First-principles data

Compound	Space group	Case	Method	Result	experimental value
In2AlGaPAs3	Pmm2	-	r2SCAN	energy of mixing from In2Ga2PAs3 and In2Al2PAs3 in the Pmm2 structure 4.568 meV/atom	-
BiSb3S3Te3	Cm	sheet, 1 layer	r2SCAN+D3(BJ)	mean distance to the nearest neighbour 2.790 Å; height between the outermost atoms 7.027 Å; lattice constant a 4.111 Å; lattice constant b 7.148 Å	-
TeSe<sub>5</sub>	P1, triclinic	neutral Se vacancy (site 5 of 5), simulation box of 30 atoms	PBEsol	mean outward shift of the defect site's first shell of neighbours -0.166 Å; largest shift of a host atom 0.230 Å	-
beta-Si<sub>3</sub>N<sub>4</sub>	P6<sub>3</sub>/m, hexagonal	-	HSE06@PBE	calculated band gap 5.8 eV	Si3N4 (amorphous): band gap = 5.0 eV (stoichiometric)
cuprite-type Ag<sub>2</sub>O	-	(111) face, 8.1 Å thick layer	PET-OMAD-S (machine-learned potential)	surface energy 0.6 J/m2	-
BiRuO<sub>3</sub>	R3c, rhombohedral	Pb at the Bi position, substitution level 1/6	PBEsol	substitution energy 0.0 eV	-
brucite H2MgO2	P-3m1	sheet, 4 layers	HSE06@PBE	electron affinity 0.8 eV	-
A15 V<sub>3</sub>Ir	Pm-3n, cubic	Ni at the Ir position, doped with 25% nickel	LAK	density of states within about 0.4 eV of the Fermi level 0.807 states/eV per atom	-